{"formula": "the reaction OBO* → BO* + O* on Ir(211)", "xc": "r2SCAN+rVV10//rev-vdW-DF2", "remark": "the same calculation in rev-vdW-DF2 missed its lab check; the barrier may be too low, as DFT didn't follow the whole path", "E_a from the adsorbed reactant [eV]": 1.06}
{"formula": "MoO2I* → MoO2* + I* on the Si-terminated (10-11) surface of hexagonal MoSi2", "xc": "r2SCAN+rVV10//rev-vdW-DF2", "remark": "the same calculation in rev-vdW-DF2 missed its lab check; the barrier may be too low, as DFT didn't follow the whole path", "E_a from the adsorbed reactant [eV]": 0.73}
{"formula": "MoO2(HBr)(NH2)* dissociation to MoO2(NH2)* + HBr* on β-Mo2N(001) (Mo/N termination)", "xc": "r2SCAN+rVV10//rev-vdW-DF2", "remark": "the same calculation in rev-vdW-DF2 missed its lab check; only an estimate, as no saddle converged; further bonds break past the saddle", "E_a from the adsorbed reactant [eV]": 0.18}
{"formula": "HCOO* dissociation to CO2* + H* on CO/Rh(111) with 6.0 CO species/nm²", "case": "A = 1.01 nm²", "xc": "r2SCAN+rVV10//rev-vdW-DF2", "remark": "the same calculation in rev-vdW-DF2 missed its lab check on clean surfaces' barriers; the barrier may be too high, as the path starts above the reactants' lowest state; the slab's lower magnetic state isn't used", "E_a from the adsorbed reactant [eV]": 1.26, "E_TS − E(separately adsorbed products) [eV]": 1.14, "ΔE_a,app (covered − clean), with gas-phase reference states [eV]": 0.42}
{"formula": "splitting of chemisorbed CHC into adsorbed C2 and a hydrogen adatom on Al-terminated θ-CuAl2(001)", "xc": "r2SCAN+rVV10//rev-vdW-DF2", "remark": "the same calculation in rev-vdW-DF2 missed its lab check; the surface itself rearranges", "E_a from the adsorbed reactant [eV]": 0.84}
{"formula": "CH3C(CH2)NC* dissociation to CH3C(CH)NC* + H* at the (111) surface of nickel", "xc": "r2SCAN+rVV10//rev-vdW-DF2", "remark": "the same calculation in rev-vdW-DF2 missed its lab check", "E_a from the adsorbed reactant [eV]": 0.71}
{"formula": "Mo(CH3C(O)CC(CH3)O)* → Mo* + CH3C(O)CC(CH3)O* on Mo(110)", "xc": "r2SCAN+rVV10//rev-vdW-DF2", "remark": "the same calculation in rev-vdW-DF2 missed its lab check", "E_a from the adsorbed reactant [eV]": 0.54}
{"formula": "reaction Rh(acac)2* → Rh(CH3C(O)CHC(CH2)O)(acac)* + H* on Si-terminated MnP-type RhSi(011) (axes b < a < c)", "case": "acac: acetylacetonate", "xc": "r2SCAN+rVV10//rev-vdW-DF2", "remark": "the same calculation in rev-vdW-DF2 missed its lab check", "E_a from the adsorbed reactant [eV]": 0.74}
{"formula": "the reaction AlHF2* → AlF2* + H* on Al/Ir-terminated IrAl(110)", "xc": "RPBE//rev-vdW-DF2", "remark": "a bond is so stretched that an adsorbate may be little more than its pieces", "E_a from the adsorbed reactant [eV]": 0.19}
{"formula": "loss of one Br atom from adsorbed AlBr2 to the Al/Sc-terminated Al3Sc(111) surface, leaving AlBr* and Br*", "xc": "RPBE//rev-vdW-DF2", "E_a from the adsorbed reactant [eV]": 0.10}
{"formula": "CH3C(CH)CH2* → CH3CCH2* + CH* on N/Ti-terminated TiN(100)", "xc": "optB88-vdW//rev-vdW-DF2", "remark": "the same calculation in rev-vdW-DF2 missed its lab check", "E_a from the adsorbed reactant [eV]": 1.74}
{"formula": "H elimination from cyclo[C(CH2)CCHCHCH]* to give cyclo[C(CH)CCHCHCH]* + H* on the Si-terminated (011) face of PtSi (b < a < c)", "xc": "rev-vdW-DF2", "remark": "this method missed its lab check", "E_a from the adsorbed reactant [eV]": 1.32}
{"formula": "SiH3F_ad → SiH2F_ad + H_ad on IrSi (011) (Si-terminated, axes b < a < c)", "xc": "rev-vdW-DF2", "remark": "this method missed its lab check; it probably has a faster way to split; DFT didn't follow the whole path; the saddle is mainly another motion than the bond's breaking", "E_a from the adsorbed reactant [eV]": 0.00, "E_TS − E(gas-phase reactant) [eV]": -0.29}
{"formula": "bond scission of adsorbed SiHN(CH3)2 that gives N(CH3)2* and SiH* on the Si-terminated (110) surface of Mo3Si", "xc": "rev-vdW-DF2", "remark": "this method missed its lab check", "E_a from the adsorbed reactant [eV]": 0.55}
{"formula": "reaction Ru(EtCp)(dmpd)* → Ru(CH3C(CH)CHC(CH2)CH3)(EtCp)* + H* on Ru(0001) precovered with 3.8 NH per nm²", "case": "1.59 nm² cell, dmpd: 2,4-dimethylpentadienyl", "xc": "r2SCAN+rVV10//rev-vdW-DF2", "remark": "the same calculation in rev-vdW-DF2 missed its lab check on clean surfaces' barriers", "E_a from the adsorbed reactant [eV]": 0.57, "ΔE_a,app (covered − clean), with gas-phase reference states [eV]": 0.92}
{"formula": "the reaction CH2* → CH* + H* on Al-terminated γ-TiAl(110)", "xc": "optB88-vdW//rev-vdW-DF2", "remark": "the same calculation in rev-vdW-DF2 missed its lab check", "E_a from the adsorbed reactant [eV]": 0.48}